Computed values

Crystal & Space group & System & Theory & Minimum optical phonon frequency ω_min at the Γ point (imaginary modes negative) [cm⁻¹] \\
\hline
monoclinic Ti2MoZr6N3 & #12 & under uniaxial strain of -2% in the [010] direction & DFT (PBEsol) & 80.89 \\